compound, symmetry, system, method, remark, result
Hg4Zn2Se3Te3, P3m1, "Cu substituting for Zn (next to 4 Se), 1 in 6", optB88-vdW, doubtful: it includes the strain energy of another functional's geometry, substitutional energy 1.48 eV
(100) intermetallic LaIrZn surface, No. 62, 10.6 Å slab, r²SCAN, -, workfunction 4.01 eV